| compound | space group | case | method | remark | result |
|---|---|---|---|---|---|
| hexagonal WC | P-6m2 | Ti substituting for W, 1 in 18 | DFT-r2SCAN | - | electronic DOS in a window of about ±0.4 eV centered on the Fermi energy 0.239 states/eV per atom |
| Zr₂Ta₃Ir | P6₃/mmc, No. 194 | - | DFT-HSE06 | - | electronic DOS in a window of about ±0.4 eV centered on the Fermi energy 0.480 states/eV per atom |
| La₂Y₂LuP₅ | C2/m, No. 12 | - | DFT-PBEsol | - | electronic DOS in a window of about ±0.4 eV centered on the Fermi energy 0.156 states/eV per atom |
| CoPdGe4 | R-3m | neutral H interstitial, 24-atom cell | DFT-HSE06 | - | electronic DOS in a window of about ±0.4 eV centered on the Fermi energy 0.256 states/eV per atom |
| Sc₃Ni₂In₄ | P6̄, No. 174 | - | DFT-PBEsol | - | electronic DOS in a window of about ±0.4 eV centered on the Fermi energy 0.430 states/eV per atom |
| Ag9In5 | P3m1 | Cd substituting for In (site 4 of 5), 20% Cd | DFT-HSE06 | - | electronic DOS in a window of about ±0.4 eV centered on the Fermi energy 0.273 states/eV per atom |
| Au4Zn3In | Pmma | - | DFT-r2SCAN | doubtful | electronic DOS in a window of about ±0.4 eV centered on the Fermi energy 0.226 states/eV per atom |
| TiV₅Sb₂ | P4̄m2, No. 115 | - | vdW-DF3-opt2 | - | electronic DOS in a window of about ±0.4 eV centered on the Fermi energy 1.145 states/eV per atom |
| Ta₄Nb₄CN₃ | P3m1, No. 156 | - | BEEF-vdW | - | electronic DOS in a window of about ±0.4 eV centered on the Fermi energy 0.417 states/eV per atom |
| TaV₂Si₆ | C222, No. 21 | - | DFT-HSE06 | - | electronic DOS in a window of about ±0.4 eV centered on the Fermi energy 0.289 states/eV per atom |
| Zr₃Pd₄Sb₄ | P1, No. 1 | neutral Pd monovacancy (VPd) (site 3 of 4), 33-atom supercell | DFT-HSE06 | - | electronic DOS in a window of about ±0.4 eV centered on the Fermi energy 0.235 states/eV per atom |
| SrCeI4 | C2/c | - | DFT-HSE06 | - | electronic DOS in a window of about ±0.4 eV centered on the Fermi energy 0.099 states/eV per atom; near-EF spin polarization 17.47 %; maximum local spin moment 1.095 Bohr magnetons |